DFT results

According to SevenNet-l3i5 (machine-learned potential), Ga3 Ru2 [No. 139] has a stiffness matrix element C44 of 18.81 GPa, a Hill-averaged Poisson ratio of 0.430, a longitudinal wave velocity of the polycrystalline aggregate of 4.497 km s⁻¹, a speed of sound (shear waves, polycrystal) of 1.574 km s⁻¹ and an elastic Debye temperature θD of 219.5 K.
At the DFT-r2SCAN level, Cu6 Ta1 V1 Zn4 [No. 139] shows an a of 3.756 Å, a lattice constant c of 21.82 Å, a density ρ of 9.438 g/cc, an average nearest-neighbor distance ⟨dNN⟩ of 2.586 Å, a minimum distance from Cu to its nearest neighbors of 2.570 Å and a longest Cu–X distance (X = first-shell neighbor) of 2.696 Å.
According to DFT-r2SCAN, MgAl₂O₄ spinel has a density ρ of 3.577 g/cc, an average nearest-neighbor distance ⟨dNN⟩ of 1.921 Å, an a of 8.084 Å and a mean Mg–neighbor distance (4 nearest neighbors) of 1.940 Å. Measurements on MgAl2O4 (Fd-3m) find a density of 3.6 g/cm³ (spinel, 298 K) and a = 8.08 Å.
According to HSE06+D3(BJ), Cd1 Hg1 S2 [No. 5] has a V/N of 21.4 A^3/atom.